DFT results

Fr₂KAsH₂F₄ (I4/mmm) | PBEsol | formation energy: -1.6 eV per atom
YPt₂B₂C (I4/mmm) | r²SCAN | formation energy: -0.7 eV per atom
W2Ru5Ag (Amm2) | PET-OMAD-S (machine-learned potential) | formation energy: 0.1 eV per atom
Cu₂CdSiS₂Te₂ (Fmm2) | HSE06 | formation energy: -0.4 eV per atom
In3GaP2As2 (Cm) | rSCAN (remark: doubtful: it includes the strain energy of another functional's geometry) | formation energy: -0.4 eV per atom
MgHfFe₄ (F4̄3m) | PBEsol | formation energy: -0.2 eV per atom
SnTi₂O (Cmmm) | LDA | formation energy: -1.4 eV per atom
Ba4N2HI (R-3m) | r2SCAN+rVV10 (remark: doubtful: it includes the strain energy of another functional's geometry) | formation energy: -1.1 eV per atom
Zr₂TaC₂ (C2/c) | PBEsol | formation energy: -0.8 eV per atom
MgCdSi₂P₄ (I4̄) | r²SCAN | formation energy: -0.4 eV per atom
Na₃Au₂I (P4/mmm) | r²SCAN | formation energy: -0.6 eV per atom
ZnInGaS₄ (I4̄) | r2SCAN+D3(BJ) | formation energy: -0.9 eV per atom
H₃OBr (R3m) | MS2 (remark: doubtful: it includes the strain energy of another functional's geometry) | formation energy: -0.7 eV per atom
BeZnSi2SbP3 (P1) | PET-OMat-S (machine-learned potential) | formation energy: -0.2 eV per atom
RaS₂ (C2/c) | AM05 | formation energy: -1.3 eV per atom
K₂HfWO₆ (Fm3̄m) | MS-B86bl | formation energy: -2.4 eV per atom